{"formula": "Ru(101̄0) (clean surface)", "case": "inhibitor layer of aniline (bound by aniline → C6H6N* + ½ H2), supercell area 0.92 nm², surface density 1.1 molecules per nm²", "xc": "r2SCAN+rVV10", "remark": "this form may be reached only by further steps", "mean d_N-Ru at the adsorbate-surface interface [angstrom]": 2.12, "mean d_C-Ru at the adsorbate-surface interface [angstrom]": 2.19, "mean Bader charge of the largest adsorbed fragment of a molecule [e]": -0.75, "difference in cell dipole moment, inhibited minus uninhibited surface (positive if its positive end points outward) [e Å]": 0.53}